First-principles data

| crystal | symmetry | theory | r2SCAN electronic dielectric constant ε<sub>∞</sub> |
|---|---|---|---|
| Al1 As1 Ge2 | Pmn2<sub>1</sub> | r2SCAN, on the structure from r2SCANh | 11.96 |
| Mo3 Te4 Zn1 | P1 | r2SCAN, on the structure from r2SCANh | 17.83 |